First-principles data

compound, space group, system, method, remark, result
low-density amorphous InGaZnO4 (5.53 g/cm³), -, "O atom (neighbours Ga at 1.89 Å (which has 4 O), Ga at 1.90 Å (4 O), Ga at 1.97 Å (4 O); 3.83 Å from the defect) at an O vacancy (charge +2; the missing O was bonded to 2 In and 1 Ga; nearest metals In at 2.5 Å, Ga at 3.0 Å, In at 3.0 Å, Zn at 3.1 Å and In at 3.3 Å)", r2SCAN with a full core hole, such values missed their lab check; a learned potential made the glass, shift in the O K-edge absorption threshold with respect to the same atom without the defect 0.72 eV; E_centroid(with defect) − E_centroid(without defect) for the same atom's O K-edge absorption 0.05 eV
the gas-phase ion-pair formation e⁻ + CH2I2 → CHI2⁺ + H⁻ + e⁻, -, -, B2GP-PLYP-D3(BJ)//ωB97X-D3(BJ), not checked against measurements, thermochemical threshold E_th(0 K) 11.19 eV
aqueous-phase oxidation of InCl2(H2O)-SbH2 (a model cluster for InSb) with H2O2 at the In-Sb bond, -, "3 more waters included explicitly, 1 mol dm⁻³ etchant, oxidation proceeds stepwise", PBE0-D3(BJ)/SMD//B3LYP-D4, "this method missed its lab check; the change with temperature is unreliable; B3LYP-D4 and ωB97M-V disagree, so the saddle may be misplaced; the metal has fewer neighbors than in many solids, so may react far more easily than its film; the metal may hold too few waters; ωB97M-V's barriers on metals are below measured ones", log10(k_Eyring/s⁻¹) per bond at 80 °C with 1 mol/L etchant -2.3
tetragonal (P42/nmc) HfO2:Ba with Ba at a cation-site fraction of 3.12% and compensating V_O at an O-site fraction of 1.56%, -, "in-plane lattice fixed to the polar phase's (001) plane at 0% biaxial strain, most stable orientation of this phase, one Hf31BaO63 special quasirandom structure", DFT (LDA), "not checked against measurements; the tetragonal cell is distorted, and is tetragonal only on average", short lattice constant of the pseudocubic cell 4.979 Å; intermediate edge length of the pseudocubic cell 5.053 Å; longest pseudocubic lattice constant 5.202 Å
isolated Cu⁰–In⁰ atom pair, -, "lowest electronic state found, relative to the separated-atom limit", scalar-relativistic PBE0, not checked against measurements, V(r = 1.3 Å) 40.02 eV; V(r = 1.4 Å) 25.18 eV; V(r = 1.5 Å) 15.77 eV; V(r = 1.6 Å) 9.509 eV; V(r = 1.8 Å) 2.680 eV; V(r = 2 Å) -0.261 eV
"NH2/NH-terminated amorphous Si3N4 (4.3 NH2/nm², 4.3 NH/nm²)", -, "reaction [C5H7O2]* + Hf(OtBu)4 → OtBu* + [C5H7O2]Hf(OtBu)3 (Hf(OtBu)4 = tetrakis(tert-butoxo)hafnium) at a full inhibitor layer of acetylacetone (enol) (bound by Hacac + NH2* → C5H7O2* + NH3; 3.4 per nm²), 1.16 nm² supercell, gas pressure 10 Pa", transition-state theory on ωB97M-V//r2SCAN+rVV10, "not checked against measurements; crowded by its periodic images; from a constrained structure, not a true saddle; its edge-sharing tetrahedra may be unusually reactive; one patch of a glass that a learned potential made; the final products' energy is unknown; the slab has a lower form; with estimated vibrations", "log10 of the site-normalised net rate (s⁻¹) at 150 °C, parallel reactions not considered -76.6; log10 of the site-normalised net rate (s⁻¹) at 250 °C, parallel reactions not considered -63.3; log10 of the site-normalised net rate (s⁻¹) at 350 °C, parallel reactions not considered -54.2"
inner-site O_S defect in an isolated TiS3 monolayer, -, -, DFT-HSE06, "such sites, shapes and spins missed their lab check", "total spin moment, charge state 0 0.0 μB; O–Ti bond length to the nearest neighbor (q = 0) 1.87 Å; q_Bader(O), charge state 0 -1.17 e"
1T-RhTe2, P-3m1, r2SCAN structure, HSE06 + Boltzmann transport with a constant mean free path, "the same calculation in r2SCAN missed its lab check; without dispersion, so weakly bound layers or chains may lie too far apart", effective carrier density derived from the magnitude of the averaged Hall coefficient at 295 K 2.51 ×10²² cm⁻³; μ_H(295 K) per nm of mean free path 1.68 cm²/(V s)
amorphous gallium zinc oxide with an atomic Ga:Zn ratio of 1:1, -, "O atom (bonded to 4 Zn at 1.94 to 2.04 Å), undefected host, quenched structure no. 1", LAK on r2SCAN geometries, "such values missed their lab check; a learned potential made the glass; the sign means little, as η is near 1", ¹⁷O C_Q 1.42 MHz
hydroxylated m-ZrO2(-111) with 4.5 bridging OH/nm², -, "band of the bend of OH bonded to two Zr (the higher in wavenumber of 2 such; 6 modes per cell), simulation cell of 1.3 nm²", rev-vdW-DF2, not checked against measurements, infrared intensity per cell for polarization perpendicular to the surface 81 km/mol
IrF2 + H⁺ + 2e⁻ channel in the electron ionization of gas-phase IrHF2, -, -, ωB97M-V//ωB97X-D3(BJ), "not checked against measurements; unsure, as CCSD(T) disagrees", thermochemical threshold E_th(0 K) 16.07 eV
wurtzite GaN, "P6_3mc, no. 186", "Co in an interstitial position (Co_i), charge +2, spin 3/2, about C3v symmetry, nucleus: N with 4 Ga at 2.00 to 2.09 Å and 1 Co at 2.04 Å, 2.04 Å from the atom with the most spin, mean of 3 alike", r2SCAN on HSE06 geometries, in a test radical the isotropic part was over 25% off the all-electron value, ¹⁴N isotropic hyperfine coupling constant 7.76 MHz; nitrogen-14 anisotropic hyperfine parameter (A∥ − a)/2 1.04 MHz